1. NH3(ads) on IrAl(110) with Al/Ir termination: rev-vdW-DF2 minimum adsorbate–surface N–Ir distance 2.21 angstrom, r(N–H) within the adsorbate 1.02 angstrom